{"formula": "underdense amorphous InGaZnO4 of density 5.24 g/cm³", "case": "Zn atom (bonded to 4 O; 2.98 Å from the defect) at interstitial H (charge -1; as a hydroxyl; nearest metals Ga at 2.6 Å, In at 2.7 Å, In at 2.7 Å, In at 2.9 Å and Zn at 3.0 Å)", "xc": "r2SCAN", "remark": "such values missed their lab check; a learned potential made the glass; metals trap two of the electrons, and in HSE06 such forms are almost never as stable as charge +1; includes a lasting rearrangement of the glass", "C_Q (e²qQ/h) of ⁶⁷Zn [MHz]": -28.5, "asymmetry parameter η of the electric field gradient tensor": 0.79}